DFT results

At the harmonic transition-state theory on RPBE//rev-vdW-DF2 level, the reaction Cu(hfac)(cod)* → Cu(cod)* + hfac* on Al-terminated θ-CuAl2(001) precovered with 13.7 H per nm² (1.83 nm² cell, cod: 1,5-cyclooctadiene, hfac: hexafluoroacetylacetonate) (remark: the barrier may be too high, as the path starts above the reactants' lowest state; the saddle has no imaginary mode on a rigid slab; the surface itself rearranges; the layer rearranges into a higher form than its reference, and a lower one may exist; may include a further rebuilding of the surface; any barrier to entering the layer is left out; may be too fast, as any rise to the separated fragments isn't counted) shows a log10 of the reactive sticking probability at 300 °C, assuming no blocking by the layer of -10.2. At the harmonic transition-state theory on rev-vdW-DF2 level, the reaction CH3CH(CH3)OH* → CH3CH(CH3)O* + H* on Ir(111) precovered with 1.9 (Cp) per nm² (1.61 nm² cell) (remark: this method missed its lab check on clean surfaces' barriers; the layer has a lower arrangement that the search missed; any barrier to entering the layer is left out; may be too fast, as any rise to the separated fragments isn't counted) shows a log10 of the reactive sticking probability at 300 °C, assuming no blocking by the layer of -2.4. According to harmonic transition-state theory on r2SCAN+rVV10//rev-vdW-DF2, the reaction Ru(dmpd)2* → Ru(dmpd)* + dmpd* on Ru(0001) precovered with 5.0 O per nm² (1.59 nm² cell, dmpd: 2,4-dimethylpentadienyl) (remark: the same calculation in rev-vdW-DF2 missed its lab check on clean surfaces' barriers; any barrier to entering the layer is left out; DFT didn't follow the whole path; may be too fast, as any rise to the separated fragments isn't counted) has a log10 of the reactive sticking probability at 300 °C, assuming no blocking by the layer of 0.0. According to harmonic transition-state theory on rev-vdW-DF2, the reaction Rh(C2H4)2(acac)* → Rh(C2H4)(acac)* + C2H4* on Rh(111) precovered with 11.4 Al per nm² (1.57 nm² cell, acac: acetylacetonate) (remark: this method missed its lab check on clean surfaces' barriers; the layer has a lower arrangement that the search missed; the barrier may be far too high, as the path may not begin at the reactant's lowest pose; the surface itself rearranges; the search may have missed a lower arrangement of the layer; may be too fast, as any rise to the separated fragments isn't counted) has a log10 of the fraction of gas-phase collisions with the surface that lead to reaction at 300 °C of 0.0. At the harmonic transition-state theory on RPBE//rev-vdW-DF2 level, the reaction Ti(CH3)Cl3* → TiCl3* + CH3* on Si-terminated C54-TiSi2(111) precovered with 10.3 Cl per nm² (1.36 nm² surface supercell) (remark: the layer has a lower arrangement that the search missed; the surface itself rearranges; counts from the reactant's rearranged layer; may include a further rebuilding of the surface; may be too fast, as any rise to the separated fragments isn't counted) shows a log10 of the reactive sticking probability at 300 °C, assuming no blocking by the layer of -18.4. According to harmonic transition-state theory on r2SCAN+rVV10//rev-vdW-DF2, the decomposition of surface-bound Mo(CH2CHCHCH2)3 to surface-bound Mo(CH2CHCHCH2)2(CH2CHCCH2) and H on Mo(110) with 1.7 coadsorbed CH2CHCHCH2 per nm² (1.75 nm² surface supercell) (remark: the same calculation in rev-vdW-DF2 missed its lab check on clean surfaces' barriers; any barrier to entering the layer is left out; may be too fast, as any rise to the separated fragments isn't counted) has a log10 of the reactive sticking probability at 300 °C, assuming no blocking by the layer of 0.0. At the harmonic transition-state theory on rev-vdW-DF2 level, the reaction SiHCl3* → SiHCl2* + Cl* on Si-terminated IrSi(011) (axes b < a < c) precovered with 19.1 Ir per nm² (1.57 nm² cell) (remark: this method missed its lab check on clean surfaces' barriers; the surface itself rearranges; the saddle is mainly another motion than the bond's breaking) shows a log10 of the fraction of gas-phase collisions with the surface that lead to reaction at 300 °C of -0.4. At the harmonic transition-state theory on RPBE//rev-vdW-DF2 level, the dissociation of adsorbed SiH3N(CH3)2 into adsorbed SiH2N(CH3)2 and H on Br-covered, Si-terminated tetragonal WSi2(112) (6.4 Br nm⁻²) (1.24 nm² surface supercell) (remark: the layer has a lower arrangement that the search missed; the surface itself rearranges; the layer rearranges into a higher form than its reference, and a lower one may exist; DFT didn't follow the whole path; may be too fast, as any rise to the separated fragments isn't counted) shows a log10 of the reactive sticking probability at 300 °C, assuming no blocking by the layer of -31.0.